- hydroxylated α-cristobalite SiO2(101) (4.9 OH/nm², single silanols), etch step (*O)3SiBr + HF(g) → (*O)3SiF + HBr(g) (HF replacing Br), cell area 1.63 nm²: HSE06-D3(BJ)//r2SCAN+rVV10 (remark: r2SCAN+rVV10 missed its lab check on barriers) ΔE‡ relative to the adsorbed reactants 1.73 eV
- β-phase ZrF4(100), ligand transfer F* + TiCl4 → Cl* + TiFCl3, which hands Cl to a top Zr atom (originally bonded to 6 F; already with 1 Cl in place of as many F), 1.54 nm² supercell: HSE06-D3(BJ)//r2SCAN+rVV10 (remark: r2SCAN+rVV10 missed its lab check on barriers; a higher saddle may lie on the way; a lower path may exist) intrinsic barrier from the adsorbed state 0.99 eV, TS energy relative to separated reactants 0.21 eV, ETS − E_products(ads) 0.60 eV, effective activation energy Ea,eff (largest uphill climb from any state to a later one, desorption included) 1.02 eV
- clean (10-10) facet of GaN, ordered monolayer of the phosphonic acid C6H2F5O3P (R-PO(OH)2 → RPO3H* + H*, R = pentafluorophenyl, H* on a surface anion), packing density 3.04 molecules/nm², 1 per supercell: rev-vdW-DF2 (remark: protons moved, so the layer isn't quite the equation's product) avg. no. of bonds to substrate 2 per molecule, mean bond length between adsorbate O and surface Ga 1.85 Å
- reaction Co(Me-amd)2(g) + 5/4 SiH4(g) → Co(s) + 5/4 [CH3][N]1[SiH]2[N]([CH3])[C]12[CH3](g) + 3/2 CH2NH(g) + 3/2 CH4(g), Me-amd: N,N'-dimethylacetamidinate: ωB97M(2) with measured sublimation enthalpies (remark: the same calculation in ωB97M-V missed its lab check) reaction enthalpy at 298 K 0.04 eV
- aqueous-phase hydrolysis of the Si-Ge linkage by H3O⁺ in the SiH(GeH3)2-GeH3 cluster representing SiGe, reactants plus 3 explicit H2O, etchant conc. 1 M, direct non-adduct route: LC-ωPBE-D3(BJ)/SMD//B3LYP-D4 (remark: this method missed its lab check; probably too high, as the hydronium must stay beside the bond) G(reactant complex) − G(separated reactants) at 25 °C 32.9 kJ/mol, free energy of activation for Si–O bond formation with Si–Ge bond cleavage and 2 hydrogen transfers at 25 °C, measured from the isolated reactants 183.9 kJ/mol, G_rel of the product complex (25 °C, reference: infinitely separated reactants) 1.6 kJ/mol
- freestanding 1L h-BN, one impact of a neutral 5 eV H atom, θ = 0°, impact point 0.1 Å from the uppermost B atom, impact parameter 0.10 Å to a top-level B and 1.38 Å to a top-level N, Ts = 0 K, depth positive below the highest host atom, negative above: r2SCAN molecular dynamics (remark: one trajectory, not a mean) net potential-energy increase ΔEp after 12.7 fs 0.24 eV, net potential-energy increase ΔEp after 14.9 fs 0.27 eV, net potential-energy increase ΔEp after 55.1 fs 0.31 eV
- amorphous indium zinc oxide with an atomic In:Zn ratio of 1:5, Zn atom (neighbours O at 1.91, 1.94, 1.98 and 2.00 Å; nearest metal Zn at 2.87 Å; 5.08 Å from the defect) at an O vacancy with one H 2.0 Å away (charge 0; as H on metal; the missing O was bonded to 4 Zn; the metals nearest to the vacant site are Zn at 1.9 Å, Zn at 1.9 Å, Zn at 2.3 Å, Zn at 2.4 Å and Zn at 3.4 Å): HSE06 on r2SCAN geometries (remark: a learned potential made the glass; it may ionize in a larger cell; this form is never the stable one in HSE06) s-orbital spin population in the atom's PAW sphere 0.005 electrons, p-electron spin moment of the atom within its PAW sphere 0.005 electrons, l = 2 spin population in the atom's PAW augmentation sphere 0.002 electrons
- hexagonal Ta5N6 (space group P63/mcm), iron replacing tantalum, lowest-energy inequivalent site: optB86b-vdW on r2SCAN geometries (remark: not checked against measurements) Fe impurity formation energy, referenced to bulk Fe and bulk Ta 1.75 eV
- amorphous gallium zinc oxide with an atomic Ga:Zn ratio of 2:1, O atom (bonded to 2 Ga and 1 Zn; 3.67 Å from the defect) at interstitial H (charge +1; as a hydroxyl; nearest metals Zn at 2.4 Å, Ga at 2.5 Å, Ga at 2.8 Å, Ga at 2.8 Å and Ga at 2.9 Å): LAK on r2SCAN geometries (remark: such values missed their lab check; a learned potential made the glass; includes a lasting rearrangement of the glass) NQCC C_Q for ¹⁷O -4.94 MHz
- amorphous indium zinc oxide with an atomic In:Zn ratio of 2:1, O atom (bonded to 4 In; 3.50 Å from the defect) at interstitial H (charge -1; as a hydroxyl; nearest metals In at 2.4 Å, In at 2.5 Å, In at 2.6 Å, Zn at 2.6 Å and In at 2.9 Å): LAK on r2SCAN geometries (remark: such values missed their lab check; a learned potential made the glass; the structure isn't a minimum in HSE06; it may ionize in a larger cell; metals trap two of the electrons, and in HSE06 such forms are almost never as stable as charge +1; includes a lasting rearrangement of the glass) NQCC C_Q for ¹⁷O -2.57 MHz
- excess W atom in non-crystalline LaAlO3, charge state +3, EF at midgap, averaged over the lowest-energy site of each cell: HSE06 on r2SCAN geometries (remark: not checked against measurements; a learned potential made the glass) insertion energy relative to an isolated W atom -5.97 eV
- one sulfur atom on suspended monolayer 1H-WSe2 with a single top-side selenium vacancy: RPBE-D3(0) on r2SCAN+rVV10 geometries (remark: r2SCAN+rVV10 missed the one such barrier measured; bonds of the sheet break open; partly strain, at r2SCAN+rVV10's lattice constant) transition-state energy for permeation relative to the free atom 0.70 eV, penetration TS energy referenced to an adatom on the defect-free sheet 2.38 eV